First-principles data

- V5Cr (Cmmm): MS-PBEl density of states within about 0.2 eV of the Fermi level 1.355 states/eV per atom
- MoReS4 (Cm), freestanding sheet, 2 layers thick: r²SCAN+D3(BJ) calculated smallest direct gap 0.639 eV
- Ti2RuZn (P4/mmm), Ga substituting for Zn, 1 in 8: PET-OMat-S (machine-learned potential) substitution energy -0.45 eV
- Ca4Pd2N (I4/mmm), (100) surface, 11.7 Å film: rev-vdW-DF2 work function 2.93 eV
- In4Al3P4As3 (P1), neutral P-on-In antisite (PIn) (site 4 of 4), 28-site supercell, all Δμ = 0 relative to the elemental phases: r2SCAN defect formation energy 2.67 eV
- RhNiZn2 (P4/mmm), neutral Zn-on-Rh antisite (ZnRh), 32-site supercell, all Δμ = 0 relative to the elemental phases: HSE06 (remark: doubtful: it includes the strain energy of another functional's geometry) defect formation energy 1.15 eV
- Y2ZrIr3 (P63/mmc): LDA (remark: doubtful: it includes the strain energy of another functional's geometry) energy of formation -0.86 eV per atom
- YNiIn (P31m), Ti substituting for Y, 1 in 9: rev-vdW-DF2 density of states within about 0.4 eV of the Fermi level 0.702 states/eV per atom